DFT results

- Mo2O3 in R-3c, (11-20) surface, 9.3 Å film: r²SCAN surface energy γ 2.17 J m-2
- ZrPdIn2 intermetallic in Cmcm, (001) surface plane, d_slab = 10.4 Å: r2SCAN+SOC surface energy γ 1.49 J m-2
- tantalum tungsten boride Ta3W3B4 in Cm, N incorporated on the B sublattice (N_{B}) (site 1 of 3), 1/12 substitution: r²SCAN ΔE_sub 2.18 eV
- indium aluminum arsenide In5AlAs6 in R3, neutral As vacancy defect (Vac_{As}) (site 4 of 4), 48-atom cell, chemical potentials of the pure elements: AM05 (remark: doubtful: it includes the strain energy of another functional's geometry) energy of formation 2.43 eV